DFT results

| Formula | Space group | Functional | Remark | Bulk modulus [GPa] |
|---|---|---|---|---|
| Rb6OTe2 | Fm-3m | MACE-MPA-0 (machine-learned potential) | - | 11 |
| Al$_3$As$_2$Sb | P3m1, no. 156 | PET-MAD-S 1.6 (machine-learned potential) | - | 61 |
| La$_2$AgCuSi$_2$ | P$\bar{6}$m2, no. 187 | hybrid DFT (HSE06) | - | 81 |
| YGaSe$_3$ | R3m, no. 160 | rev-vdW-DF2 | - | 36 |
| Ge$_3$SnS$_3$Se | R3m, no. 160 | PET-OMAD-S (machine-learned potential) | - | 45 |
| In$_2$Al$_5$As$_7$ | R3m, no. 160 | PET-MAD-S 1.6 (machine-learned potential) | - | 64 |
| Fr2AsIBr4 | I4mm | hybrid DFT (HSE06) | - | 8 |
| AgInGa$_4$S$_4$Se$_4$ | P$\bar{4}$2m, no. 111 | PET-OMat-S (machine-learned potential) | - | 33 |
| HfMoN | P4/nmm, no. 129 | PET-MAD-S 1.6 (machine-learned potential) | - | 236 |
| LaPtSb | P63mc | MACE-MPA-0 (machine-learned potential) | - | 84 |
| LaYPtPd | Amm2 | PET-MAD-S 1.6 (machine-learned potential) | - | 72 |
| Ag$_2$ZnSiS$_2$Se$_2$ | C2, no. 5 | MACE-MPA-0 (machine-learned potential) | - | 51 |
| YBi$_3$S$_4$Se$_2$ | Pm, no. 6 | rVV10 | - | 36 |
| Y$_6$Al$_5$InO$_{18}$ | Cm, no. 8 | DFT (PBEsol) | - | 172 |
| ordered Mg$_{0.5}$Zn$_{0.5}$Se | R3m, no. 160 | DFT (PBEsol) | - | 55 |
| Pt$_4$NiAu | P4/mmm, no. 123 | DFT (r2SCAN) | doubtful | 234 |
| Au$_4$CuIn | P3m1, no. 156 | DFT (r2SCAN) | - | 126 |
| K$_2$SeCl$_4$ | I4/mmm, no. 139 | SevenNet-l3i5 (machine-learned potential) | - | 10 |
| SrZrCo2 | P4/mmm | hybrid DFT (HSE06) | doubtful | 55 |
| WCu$_2$Al | P4/mmm, no. 123 | DFT (PBEsol) | - | 189 |
| CsRb$_2$InCl$_4$ | P2/m, no. 10 | PET-OMat-S (machine-learned potential) | - | 14 |
| LaZnGa | Ima2, no. 46 | MACE-MPA-0 (machine-learned potential) | - | 52 |
| MgZn3Se3Te | Amm2 | PET-MAD-S 1.6 (machine-learned potential) | - | 53 |
| BaRuSb | P4/nmm, no. 129 | MACE-MPA-0 (machine-learned potential) | - | 33 |